Computed values

formula	symmetry	functional	result
triclinic Ir15TbLa16O48	P-1	r2SCANh	density 9.79 g/cm³; decomposition energy (negative if stable) 45 meV/atom
trigonal CoNa2N	P-3m1	r²SCAN	density 3.15 g/cm³; decomposition energy (negative if stable) -50 meV/atom; energy of cohesion 3.04 eV atom⁻¹